First-principles data

crystal	system	method	remark	result
(001)-oriented polar orthorhombic ZrO2 (space group Pca2_1) between short-circuited (110)-oriented molybdenum electrodes	8 cation planes thick, bcc Mo strained to fit the film, abrupt single-domain model, polarization counted from cubic fluorite, with 1/2 O removed for each outermost cation at its top interface, polarized toward the top interface	TASK on r2SCAN+rVV10 geometries	the same calculation in HSE06 missed its lab check	electron barrier (interface that the polarization points away from) 1.66 eV; electron barrier (interface that the polarization points toward) 1.26 eV; hole barrier (interface that the polarization points away from) 3.47 eV; hole barrier (interface that the polarization points toward) 3.87 eV
polar Pca2_1 Hf0.5Zr0.5O2(001) slab between the C faces of two TaC(111) electrodes shorted together	8 cation planes thick, ordered alloy, rock-salt TaC strained to fit the film, single domain, polarization counted from cubic fluorite	RPBE on r2SCAN+rVV10 geometries	the same calculation in HSE06 missed its lab check; an electrode reconstructed; an interface reacted	electron barrier (interface that the polarization points toward) 2.41 eV; hole barrier (interface that the polarization points toward) 1.80 eV
polar Pca2_1 Hf0.5Zr0.5O2(001) slab between the Ti faces of two TiN(111) electrodes shorted together	thickness: 8 cation planes, alloy: ordered, electrodes: TiN (B1) strained to the film, model: abrupt single-domain, P reference: cubic fluorite	PBEsol on r2SCAN+rVV10 geometries	the same calculation in HSE06 missed its lab check; the film became distorted at an interface	electron barrier (interface that the polarization points away from) 0.78 eV; electron barrier (interface that the polarization points toward) 0.31 eV
polar Pca2_1 Hf0.5Zr0.5O2(001) slab between the O faces of two RuO2(100) electrodes shorted together	8 cation planes thick, ordered alloy, rutile RuO2 strained to fit the film, abrupt single-domain model, polarization counted from cubic fluorite, with 1/2 N added for each outermost cation at its top interface, polarized away from the top interface	spin-polarized r2SCAN+rVV10 on geometries relaxed without spin	the same calculation in HSE06 missed its lab check; sensitive to spin	electron barrier (interface that the polarization points away from) 3.39 eV; electron barrier (interface that the polarization points toward) 1.94 eV; hole barrier (interface that the polarization points away from) 1.20 eV; hole barrier (interface that the polarization points toward) 2.65 eV